Calculated properties

With rev-vdW-DF2, we obtain for the reaction TaH(NH2)Cp2* + H* → Ta(NH2)Cp2* + H2* on N-terminated ε-TaN(10-11) (remark: this method missed its lab check; an adsorbate's ring lies on the surface, and has nearly left its metal; the path's real top is probably higher; only an estimate, as no saddle converged; a reactant or product has no intact minimum) an energy barrier measured from the isolated adsorbed reactants of 1.60 eV.
With r2SCAN+rVV10//rev-vdW-DF2, we obtain for the reaction (CH3)3CNH2* + O* → (CH3)3CNH* + OH* on Mo(110) precovered with 10.7 O per nm² (cell cross-section 1.12 nm^2) (remark: the same calculation in rev-vdW-DF2 missed its lab check on clean surfaces' barriers; the layer has a lower arrangement that the search missed; the layer rearranges into a higher form than its reference, and a lower one may exist) an energy barrier measured from the isolated adsorbed reactants of 1.13 eV and a transition-state energy relative to that on the clean surface, both referenced to the gas phase of 0.63 eV.
Calculations on the reaction ScCp2Cl* + SiCl3* → ScCp2* + SiCl4* on Sc/Si-terminated ScSi(010) (axes c < a < b) with r2SCAN+rVV10//rev-vdW-DF2 (remark: the same calculation in rev-vdW-DF2 missed its lab check; the path's real top is probably higher; only an estimate, as no saddle converged; a reactant or product has no intact minimum) yield an energy barrier measured from the isolated adsorbed reactants of 1.73 eV.
Calculations on the surface reaction CH3(ads) + O(ads) → CH2(ads) + OH(ads) on Rh(100) with rev-vdW-DF2 (remark: this method missed its lab check) yield an energy barrier measured from the isolated adsorbed reactants of 0.95 eV.
Calculations on the reaction Ru(dmpd)2* + O* → Ru(dmpd)* + CH3C(CH2)CHC(CH3)CH2O* on Ru(10-11) (dmpd: 2,4-dimethylpentadienyl) with rev-vdW-DF2 (remark: this method missed its lab check; the path may rise further; a lower path, on which other bonds change too, may exist; only an estimate, as no saddle converged) yield an energy barrier measured from the isolated adsorbed reactants of 0.67 eV.
Calculations on the reaction HfNCl* + H* → HfN* + HCl* on Hf/N-terminated HfN(100) with rev-vdW-DF2 (remark: this method missed its lab check; freeing the products takes more than this barrier; the path's real top is probably higher; only an estimate, as no saddle converged; a reactant or product has no intact minimum) yield an energy barrier measured from the isolated adsorbed reactants of 2.88 eV.
With optB88-vdW//rev-vdW-DF2, we obtain for the reaction CCCH2CH2CHO* + O* → CCCH2CH2CO* + OH* on Ir(100) (remark: the same calculation in rev-vdW-DF2 missed its lab check) an energy barrier measured from the isolated adsorbed reactants of 0.44 eV.
With optB88-vdW//rev-vdW-DF2, we obtain for the surface reaction CCHCHO(ads) + O(ads) → CCHCO(ads) + OH(ads) on Pt(111) (remark: the same calculation in rev-vdW-DF2 missed its lab check) an energy barrier measured from the isolated adsorbed reactants of 1.43 eV.